DFT results

formula & space group & theory & result \\
\hline
La3Co2Al3 & C2/m, #12 & r2SCAN & 3p orbital population per Al atom (occupied states) 2.1; centroid of the occupied Al 3p PDOS (E_F = 0) -1.93 eV \\
half-Heusler LiAlSi & - & r2SCAN & energy separation between the two highest valence bands 0.00 eV \\
Y2Al3 & Immm, #71 & r2SCAN & mean Bader atomic volume of yttrium 18.3 Å^3; mean Bader atomic volume of aluminum 25.8 Å^3 \\
BaSrCa2In4 & R-3m & r2SCAN & R(450 nm) 62 %; R(550 nm) 59 %; R(633 nm) 65 %; R(650 nm) 66 % \\
TaNbVW & F-43m, #216 & r2SCAN & V spin moment magnitude (with SOC) 1.47 μB \\
Tm3Co2Ge4 & C2/m, #12 & r2SCAN & ρ × λ (worst axis) 44.1 ×10⁻¹⁶ Ω m² \\
Sc5Ni2Ge & I4/mcm, #140 & r2SCAN & shear modulus G 28.1 GPa; Young modulus 76.1 GPa; Poisson ratio 0.35; density 4.60 g/cm3; bulk modulus −V(∂P/∂V) 86.2 GPa; universal anisotropy 0.79 \\
K2CdSiO4 & Pca21, #29 & r2SCAN & theoretical lowest direct bandgap 3.41 eV \\
Ca3ZnAl3Ge2 & P-62m, #189 & r2SCAN & real part of the dielectric constant at a wavelength of 633 nm -0.70; imaginary relative permittivity (2nk) at 633 nm 28 \\
CuAlTe2 & Pm, #6 & r2SCAN+rVV10 & mean Bader atomic volume of copper 15.7 Å^3; mean Bader atomic volume of aluminum 7.5 Å^3; mean Bader atomic volume of tellurium 41.1 Å^3 \\
Pt2ZnGa4 & R-3m, #166 & r2SCAN & unscreened plasma energy of the conduction electrons 6.41 eV; minimum unscreened plasma energy over polarizations 4.37 eV; lowest bulk plasmon energy 15.00 eV; −Re(ε)/Im(ε) at a wavelength of 633 nm 1.1; absorptance averaged over the solar spectrum in the opaque limit 30 %; light transmittance τ_v of a 10 nm layer 39 % \\
Ni2PtAu & P4/nmm, #129 & r2SCAN & DOS(E_F) (with SOC) 0.95 per eV per atom \\
C6H2CaO4S & Pbcm, #57 & r2SCAN+rVV10 & ΔE_f -0.9 eV/atom \\
Co2MnIn & P4/mmm, #123 & r2SCAN & reflectance trough wavelength 500 nm; dip reflectivity R_dip 45 % \\
Na2CeSnSe4 & P2/m, #10 & r2SCAN+rVV10 & d_NN(Sn–Se) 2.89 Å; d_NN(Ce–Se) 2.93 Å; d_NN(Na–Se) 3.00 Å \\
MnUSe4 & P2/m, #10 & r2SCAN+rVV10 & centroid of the occupied Se 4p PDOS (E_F = 0) -2.63 eV \\
Ba3Sb2O7 & I4/mmm & r2SCAN & stiffness matrix element C11 202 GPa; stiffness matrix element C12 65.4 GPa; stiffness matrix element C13 71.9 GPa; stiffness matrix element C33 198 GPa; stiffness matrix element C44 47.8 GPa; stiffness matrix element C66 56.4 GPa \\
SrGa2Si2O8 & P21/c, #14 & HSE06 & theoretical bandgap energy 6.0 eV \\
Sn3Bi4 & P-43m & r2SCAN+rVV10 shifted to the HSE06 gap & direct-transition absorption coefficient α(589 nm) 55 per μm; ideal solar cell efficiency η (thickness L = 0.5 μm, direct absorption) 3.1 % \\
LaCeSe3 & Pnma & r2SCAN+rVV10 & ΔE_hull 0.0 meV atom⁻¹; E_coh 5.63 eV/atom; density 6.22 g/cm3 \\
Ag5BiO5 & C2/m, #12 & r2SCAN & d_NN(Bi–O) 2.10 Å; d_NN(Ag–O) 2.15 Å \\
Sc2Te & Immm & r2SCAN & mean Bader atomic volume of scandium 17.9 Å^3; mean Bader atomic volume of tellurium 36.8 Å^3 \\
RbAc2AgS4 & Cmcm, #63 & r2SCAN+rVV10 & mean energy of the filled actinium 5f states measured from the valence band edge -2.36 eV; 3p orbital population per S atom (occupied states) 4.8; mean energy of the filled sulfur 3p states measured from the valence band edge -1.70 eV \\
ZnCoPuO6 & P-31c & r2SCAN+U & total magnetic moment per atom 0.1 μB per atom \\
Ca4VF10 & C2/m, #12 & r2SCAN+U & d_NN(V–F) 2.14 Å; d_NN(Ca–F) 2.29 Å \\
Mg3InSn2 & Cmmm, #65 & r2SCAN & ρ × λ (worst axis) 10.8 ×10⁻¹⁶ Ω m² \\
ordered HfGa1.5Al0.5 & Cmmm, #65 & r2SCAN & average Bader charge of Hf 1.14 e; average Bader charge of Ga -0.80 e; average Bader charge of Al 0.14 e \\
apatite-type Ba10(PO4)6S & - & r2SCAN shifted to the HSE06 gap & refractive index n (λ → ∞) 1.73; electronic dielectric constant 2.99; RI at 589 nm 1.75; Δn(λ → ∞) 0.008; 589 nm birefringence 0.011; Abbe number 49 \\
CsPuSF2 & Cmcm, #63 & r2SCAN & average Bader charge of Cs 0.91 e; average Bader charge of Pu 2.01 e; average Bader charge of S -1.30 e; average Bader charge of F -0.81 e \\
CmPt2Sn & P63/mmc & r2SCAN & cell volume per atom 21 Å^3/atom \\
CsCu3S2 & P-3m1, #164 & r2SCAN+rVV10 & effective mass of electrons 0.45 m0 \\
AgRhNpO6 & P-31c, #163 & HSE06 & theoretical bandgap energy 0.1 eV \\